Calculated properties

Within ωB97X-D3(BJ), the reactant complex for gas-phase oxidative addition of N2H4 to RhCl3 to give Rh(NH2)2Cl3 (2S+1 = 1) is found to have an internuclear distance R(N-N) of the bond that undergoes scission of 1.42 angstrom, a Mayer BO for the N-N bond that undergoes cleavage of 1.08, a Rh–N bond length (shorter bond formed by the reaction) of 1.94 angstrom, a Mayer bond order of the shorter Rh-N bond formed in the reaction of 0.82, a Rh–N bond length (longer bond formed by the reaction) of 2.80 angstrom and a bond order from Mayer analysis of the longer Rh–N bond formed on going from reactants to products of 0.12.
Within ωB97X-D3(BJ), the gas-phase oxidative addition Cu(acac) + N2H4 → Cu(acac)(NH2)2 (acac: acetylacetonate) is found to have a distance between the formerly bonded N atoms in the product of 2.51 angstrom, a Mayer BO of the ruptured N-N bond at the product geometry of 0.12, a d(Cu–N) of the new bond in the product of 1.83 angstrom, a Mayer bond order (MBO) of the newly formed Cu–N bond in the product of 0.96 and a Hirshfeld atomic charge q(Cu) in the product of 0.63 e.
the reactant complex of the gas-phase oxidative addition Pt(acac)2 + N2H4 → Pt(acac)2(NH2)2 (singlet; acac: acetylacetonate) was studied in ωB97X-D3(BJ), where its internuclear distance R(N-N) of the bond that undergoes scission equals 1.44 angstrom, its Mayer BO for the N-N bond that undergoes cleavage equals 1.07, its Pt–N bond length (shorter bond formed by the reaction) equals 2.02 angstrom, its Mayer bond order of the shorter Pt-N bond formed in the reaction equals 0.74, its Pt–N bond length (longer bond formed by the reaction) equals 2.99 angstrom and its bond order from Mayer analysis of the longer Pt–N bond formed on going from reactants to products equals 0.05.